DFT results

r2SCAN gives HfRhNiCu (Pmmm) ((001) biaxial strain, ε = -1.6%) a longest center-to-vertex distance in the Cu coordination polyhedron of 2.773 Å and an εzz (z normal to the (001) plane) of 1.676 %.

r2SCAN predicts that CuNiO₂ (C2/m) ((001) biaxial strain, ε = -0.5%) (remark: doubtful) has a longest center-to-vertex distance in the Cu coordination polyhedron of 1.963 Å and an εzz (z normal to the (001) plane) of 0.410 %.

HSE06 predicts that Cu₂NiSiO₄ (P2/m) (uniaxial strain ∥ [001]: -1.6%) has a longest center-to-vertex distance in the Cu coordination polyhedron of 1.850 Å and an average Poisson strain of 0.560 %.

r²SCAN+D3(BJ) predicts that CuF₃ (C2/m) ((001) biaxial strain, ε = -0.8%) has a longest center-to-vertex distance in the Cu coordination polyhedron of 1.892 Å and an εzz (z normal to the (001) plane) of 0.513 %.

r2SCAN gives Cu2CdSnSSe3 (Cm) (+1% uniaxial strain along [010]) a longest center-to-vertex distance in the Cu coordination polyhedron of 2.457 Å and an average Poisson strain of -0.329 %.

HSE06 gives CuSnF₆ (P-1) a longest center-to-vertex distance in the Cu coordination polyhedron of 1.936 Å.

HSE06 predicts that K4Cu4SeS3 (Imm2) (+2.4% biaxial strain in the (010) plane) has a longest center-to-vertex distance in the Cu coordination polyhedron of 2.499 Å and an εzz (z normal to the (010) plane) of -1.308 %.

r2SCAN predicts that Au₃Cu₅ (Cmmm) ((001) biaxial strain, ε = -1.2%) has a longest center-to-vertex distance in the Cu coordination polyhedron of 2.727 Å and an εzz (z normal to the (001) plane) of 1.705 %.